| crystal | space group | method | electron density of states mass [m_e] | effective density of conduction states at 300 K [per cm³] | distance to the next conduction band [eV] | hole mass [m_e] | hole density of states mass [m_e] | effective density of valence states at 300 K [per cm³] |
|---|---|---|---|---|---|---|---|---|
| C6H8N6 | No. 15 | r2SCAN+rVV10 | 6.2 | 3.8e+20 | 0.00 | 3.1 | 6.0 | 3.6e+20 |